Calculated properties

Task: estimate the HSE06 hybrid DFT result for Ge1 Pb1 Se2 in Cm, no. 8 (remark: doubtful: it includes the strain energy of another functional's geometry).
Answer: mixing enthalpy with respect to R3̄m GeSe and R3̄m PbSe 39.01 meV atom⁻¹